At the r²SCAN+rVV10//rev-vdW-DF2 level, the reaction Hacac* → acac* + H* on Al-terminated RuAl(100) (Hacac: acetylacetone (enol), acac: acetylacetonate) (remark: not checked against measurements) shows a ΔE_r (each adsorbed species calculated separately) of 0.21 eV.